DFT results

Calculations on tetragonal Co2Ir (space group I4/mcm) with PBEsol+DMFT yield a largest persistent d-electron local moment in the paramagnet of 0.848 Bohr magnetons, a highest instantaneous on-site magnetic moment of the d electrons of 1.657 Bohr magnetons and a mass enhancement m*/m of 2.181.